Calculated properties

hexagonal La₂O₂Te in P6₃/mmc, at 300 kelvin by r²SCAN -> frequency ω at which the normalized cumulative κ_L of 100 nm grains reaches 50% 74 cm-1, frequency ω at which the normalized cumulative κ_L of 100 nm grains reaches 90% 122 cm-1
rhombohedral AlLi₃H₆ in R-3, at 300 kelvin by r²SCAN -> frequency ω at which the normalized cumulative κ_L of 100 nm grains reaches 50% 121 cm-1, frequency ω at which the normalized cumulative κ_L of 100 nm grains reaches 90% 192 cm-1
Cs2Cr2USe6 in C2/m, at 300 K by r2SCAN+rVV10 -> frequency ω at which the normalized cumulative κ_L of 100 nm grains reaches 50% 39 cm-1, frequency ω at which the normalized cumulative κ_L of 100 nm grains reaches 90% 114 cm-1
CaHBr in P4/nmm, at 300 K by r2SCAN+rVV10 -> frequency ω at which the normalized cumulative κ_L of 100 nm grains reaches 50% 76 cm-1, frequency ω at which the normalized cumulative κ_L of 100 nm grains reaches 90% 175 cm-1
BaCr(AsO4)2 in C2/m, at 600 K by r2SCAN+U -> frequency ω at which the normalized cumulative κ_L of 100 nm grains reaches 50% 131 cm-1, frequency ω at which the normalized cumulative κ_L of 100 nm grains reaches 90% 473 cm-1
monoclinic Hg₂P₃Cl in C2/c, at 600 kelvin by r²SCAN -> frequency ω at which the normalized cumulative κ_L of 100 nm grains reaches 50% 58 cm-1, frequency ω at which the normalized cumulative κ_L of 100 nm grains reaches 90% 267 cm-1
FePS in P21/c, at 600 K by r²SCAN -> frequency ω at which the normalized cumulative κ_L of 100 nm grains reaches 50% 198 cm-1, frequency ω at which the normalized cumulative κ_L of 100 nm grains reaches 90% 306 cm-1
orthorhombic SnZrSe₄ in Imm2, at 300 kelvin by r2SCAN+rVV10 -> frequency ω at which the normalized cumulative κ_L of 100 nm grains reaches 50% 46 cm-1, frequency ω at which the normalized cumulative κ_L of 100 nm grains reaches 90% 88 cm-1